Compound; Space group; System; Theory; Result
Ti4CrAl15; I4/m; -; DFT (PBEsol); magnetic moment per atom 0.0 μB/atom
Ca2MgMn2O2N2; I4/mmm; -; r2SCAN meta-GGA; V/N 13 Å³/atom
BaCrS2; P4/nmm; -; HSE06 hybrid DFT; calculated VBM–CBM gap 1.1 eV
Sr9La6Al6Re4O35; Immm; -; r2SCAN meta-GGA; calculated VBM–CBM gap 1.6 eV
NdS2; P21/c; (100) surface; r²SCAN+rVV10; E_surf 0.8 J m-2
NbWO4 (310) surface; I41md; -; r2SCAN meta-GGA; E_surf 1.6 J m-2
Gd2Ni2O5; Pnnm; -; r²SCAN+U; calculated Eg (direct) 2.58 eV
MgZnGe2As3P; P1; light: sun, lifetime: 1, gap: HSE06, bands: semilocal; a photovoltaic cell's simulation (drift-diffusion, with HSE06's gap and AMSET on r²SCAN's bands); "η_cell under solar irradiation 17.4 %; Voc under sunlight 0.77 V; Jsc/Pin under sunlight 286 mA/W; J–V curve fill factor under solar irradiation 79 %"